Computed values

transition-state theory on r²SCAN+rVV10 (no better than guessing on published processes) gives the initial uptake of PCl3 with no inhibitor on clean Si(100)-p(2×2) with buckled dimers vs. amorphous SiO2 with 4.1 OH/nm² (partial pressure of the precursor: 10 Pa) (remark: this method missed its lab check on sticking probabilities; first steps on ideal surfaces, not a film's selectivity; one patch of a glass that a learned potential made; the slab has a lower form; this approach missed its lab check on selectivity; uptake on bare Si may be too high) a log10 of the uptake-rate selectivity for bare Si over SiO2 at 400 °C of 10.3, a log10 of the uptake-rate selectivity for bare Si over SiO2 at 500 °C of 9.4 and a log10 of the uptake-rate selectivity for bare Si over SiO2 at 600 °C of 8.7.